First-principles data

CeOs2B2 [Fddd] by DFT (r2SCAN) => net magnetic moment μ 0.09 Bohr magnetons per atom
Pt3Bi2Se2 [I213] by DFT (r2SCAN) => mass per unit volume 12.09 g cm⁻³, energy relative to the most stable decomposition products 22 meV/atom, crystal binding energy relative to isolated atoms 4.15 eV/atom, N(E_F) 0.22 per eV per atom
SrPd2Ga2 [I4/mmm] by DFT (r2SCAN) => cell volume per atom 20.1 Å3/atom
Os2HfAl [Fm-3m] by DFT (r2SCAN) => formation energy per atom -0.56 eV/atom